First-principles data

## NbO6Pb2Ru (I4/m, No. 87)
DFT-PBE results
formation energy per atom: -1.57 eV atom⁻¹

## BiSbTe3, sheet
HSE06@PBE results
EA: 4.07 eV

## Be15Cu8V6 (Fm-3m, No. 225)
DFT-PBE results
magnetic moment: 0.00 Bohr magnetons per atom

## cubic Br3CsSn (Pm-3m, No. 221), (111) in-plane biaxial strain of +2.4%
GW (G0W0 from PBE) results
theoretical energy gap: 0.80 eV